Computed values

crystal & symmetry & theory & result \\
\hline
BaBe₄Si₃ & P4/mmm, tetragonal & r2SCAN & formation energy per atom 0.06 eV atom⁻¹ \\
LaEuAsSe & P4/mmm & PBEsol & PBEsol energy gap between non-f states at the valency found in the Hubbard-I limit 0.0 eV \\